Formula, Symmetry, System, Theory, Remark, Result
Mo/N-terminated β-Mo2N(001) with adsorbed Mo(HCl)(NH2)Cl, -, -, rev-vdW-DF2, "some starts fell apart, so it may be short-lived", shortest bond from adsorbate Mo to surface Mo 2.28 Å; shortest bond from adsorbate Cl to surface Mo 2.51 Å; shortest bond from adsorbate N to surface Mo 2.14 Å; longest Mo-Cl bond length within the adsorbate 2.66 Å; Cl-H bond length within the adsorbate 1.31 Å; Mo-N bond length within the adsorbate 2.11 Å
substitutional F on the O site in amorphous In-Ga-O (In:Ga = 3:1), -, "at an O site originally bonded to Ga at 2.01 Å, In at 2.07 Å, In at 2.08 Å, In at 2.28 Å", HSE06 (relaxed in HSE06), a learned potential made the glass; not checked against measurements; one site in one model, "reaction energy of filling the O vacancy (negative if favourable) (from ½F2, charge 0 when empty and +1 when filled, Fermi level at the conduction band minimum) -3.91 eV; reaction energy of filling the O vacancy (negative if favourable) (from ½F2, charge +2 when empty and +1 when filled, Fermi level at the conduction band minimum) -3.40 eV"
Si dangling bond (backed by two Ge and one Si) with added F near the interface of HfO2/SiO2 on Si0.75Ge0.25(001) strained to Si, -, "0.6 Å into the Si0.75Ge0.25 from interface 4, the lower (001) face of Si0.75Ge0.25 against SiO2", HSE06, one site in one model, "net spin moment (charge state 0) 0.00 μB; length of the F atom's shortest bond, to Si (charge state 0) 1.611 Å; intrinsic atomic orbital (IAO) charge of the F atom (charge state 0) -0.53 e"
amorphous Al2O3 with 7.2 OH per nm², -, "reaction O-[C4H12NSi]* + HfCl4 → O-HfCl3* + [C4H12NSi]Cl at a full inhibitor layer of bis(dimethylamino)dimethylsilane (bound by SiMe2(NMe2)2 + H* → SiC4H12N* + C2H7N; 1.8 per nm²), 1.11 nm² cell", rev-vdW-DF2//r2SCAN+rVV10, not checked against measurements; one patch of a glass that a learned potential made; the slab has a lower form, reaction energy (from the separated reactants to the adsorbed products) -0.12 eV
"methylated a-SiO2 representing SiOCH, with surface densities of 2.8 nm⁻² for Si-CH3 and 1.4 nm⁻² for OH", -, "reaction O-H* + AlEt3 → O-AlEt2* + C2H6 (AlEt3 = triethylaluminium), 1.45 nm² cell", r2SCAN+rVV10, one patch of a glass that a learned potential made; the slab may have a lower form, H-C distance at the transition state (a bond that the reaction forms) 1.60 Å; Al-O distance at the transition state (a bond that the reaction forms) 1.94 Å; O-H distance at the transition state (a bond that the reaction breaks) 1.10 Å; Al-C distance at the transition state (a bond that the reaction breaks) 2.08 Å; lower bound on the transition state's imaginary frequency 761 cm-1; zero-point correction to the transition-state energy (relative to the separated reactants) -0.03 eV
an adlayer of atomic Cl on Al/Ni-terminated NiAl(110), -, 0.94 nm² cell, rev-vdW-DF2, -, work function (1.1 per nm²) 4.90 eV; mean Bader charge per adsorbate (1.1 per nm²) -0.70 e; work function (6.4 per nm²) 5.08 eV; mean Bader charge per adsorbate (6.4 per nm²) -0.72 e; work function (8.5 per nm²) 5.05 eV; mean Bader charge per adsorbate (8.5 per nm²) -0.72 e
substitutional S on one Si site 1.5 Å below the Si-terminated CoSi2(111) surface, -, -, r2SCAN+rVV10 on rescaled rev-vdW-DF2 geometries, the same calculation in rev-vdW-DF2 missed its lab check on pure metals; the thin clean slab is slightly more stable with its upper planes slid, "substitution energy (S taken from gaseous H2S minus H2, Si returned to solid Si) 0.89 eV; segregation energy (from the like site 6.1 Å deep, negative if this site is favored) -0.07 eV"
IGZO, "P2/m, monoclinic", "Hf(In) defect, with its cations ordered, in its lowest form at each charge", HSE06, not checked against measurements, "lowest principal value of the elastic dipole (positive if it expands the crystal) (charge +1, Fermi level at the valence band top) -2.9 eV; middle principal value of the elastic dipole (positive if it expands the crystal) (charge +1, Fermi level at the valence band top) -0.5 eV; highest principal value of the elastic dipole (positive if it expands the crystal) (charge +1, Fermi level at the valence band top) 3.0 eV"
clean AlN(11-20), -, "reaction Sc (adatom) + Al (top layer) → Sc (top layer) + Al (adatom) (incorporation of an adatom), 1.07 nm² cell", r2SCAN+rVV10, includes a rearrangement of the surface, Bader charge of the Sc atom (in the top layer) 1.89 e
zinc-blende GaAs, F-43m, "interstitial As, in its lowest form at each charge", HSE06, -, lowest principal value of the elastic dipole (positive if it expands the crystal) (charge 0) 6.4 eV; middle principal value of the elastic dipole (positive if it expands the crystal) (charge 0) 11.6 eV; highest principal value of the elastic dipole (positive if it expands the crystal) (charge 0) 17.6 eV
gaseous ZnCl2(SMe2)⁺, -, "doublet, in loosely held pieces, cation of: dichloro(dimethyl sulfide)zinc", ωB97X-D3(BJ), -, zero-point energy 2.152 eV
aluminum nitride, "P6_3mc, hexagonal", "ordered alloy formed by replacing 1 out of every 8 N atoms with Si, wurtzite structure, neutral Al8N7Si cell of symmetry P3m1, in tension along [0001], other stresses relaxed", PBEsol, not checked against measurements; earlier instabilities weren't tested, ideal tensile strength (first peak of the true stress) 24.9 GPa; engineering tensile strain at the peak stress 11.2 %; change in the ideal tensile strength from the pure host's -39.3 %
"Mo (110), bare", -, "trimethylgallium adsorbed on a full inhibitor layer of (dimethylamino)trimethylsilane (bound by SiMe3(NMe2) → SiC5H14N* + ½ H2; 2.0 per nm²), less one molecule per cell,, 1.54 nm² cell, gas at 10 Pa", transition-state theory on optB88-vdW//r2SCAN+rVV10, not checked against measurements; with estimated vibrations, "log10 of the equilibrium fractional coverage by the intact molecule, ignoring reactions (250 °C) 0.0"
pentatungsten trisilicide, "I4/mcm, tetragonal", W_Si-V_Si pair, PBEsol + transition-state theory with r2SCAN vibrations, the same calculation in r2SCAN missed its lab check on diffusion in compounds; a lower path may exist, log10 of the defect's own diffusion coefficient in cm²/s at 300 °C (along c) -33.2
bare W(110), -, "one impact of a neutral 35 eV Ar atom, incident along the normal, aimed at a point 0.1 Å from the highest W atom, on a line that passes 0.10 Å from W at the top and 1.48 Å from W 2.1 Å below the top, slab at 0 K, depths below the host's highest atom, negative above it", r2SCAN molecular dynamics, "one trajectory, not a mean", kinetic energy of the projectile (at 1 fs) 35.02 eV; kinetic energy of the projectile (at 6 fs) 35.01 eV; kinetic energy of the projectile (at 11 fs) 34.90 eV; kinetic energy of the projectile (at 16 fs) 34.03 eV; kinetic energy of the projectile (at 21.3 fs) 23.76 eV; kinetic energy of the projectile (at 26.1 fs) 0.30 eV
gaseous CF2CCHCCF, -, 10 Pa in 100 Pa of N2, unimolecular rate theory on CCSD(T)//PBE0-D3(BJ), the same calculation in ωB97M-V missed its lab check on main-group rates; faster routes may be missing, log10 of an upper bound on the total one-step unimolecular decomposition rate in s⁻¹ (100 °C) -32.2; log10 of an upper bound on the total one-step unimolecular decomposition rate in s⁻¹ (200 °C) -21.8; log10 of an upper bound on the total one-step unimolecular decomposition rate in s⁻¹ (300 °C) -15.0; log10 of an upper bound on the total one-step unimolecular decomposition rate in s⁻¹ (400 °C) -10.2; temperature at which an upper bound on the total one-step unimolecular decomposition rate reaches 0.01 s⁻¹ 685 °C